Calculated properties

Compound  System  Method  Remark  net areal density of Ni atoms added per cycle at 200 °C [atoms/nm²]
thermal ALD, NiCp2/NH3/H2, Ni on Ni(111)  doses: 10 Pa for 2 s then 100 Pa for 10 s then 100 Pa for 10 s, with 5 s purges  a mean-field microkinetic model on r2SCAN+rVV10//rev-vdW-DF2 (worse than guessing on published processes)  this model missed its lab check; the model has no sink for the precursor's carbon, so any that stays limits growth; self-limited growth, with solid C favoured  0.39